- iodine adatom on Si-terminated IrSi(011) (lattice axes b < a < c) bearing 5.1 preadsorbed F atoms per square nanometre, lateral cell area: 1.57 nm²: rev-vdW-DF2 minimum adsorbate–surface I–Ir distance 2.71 Å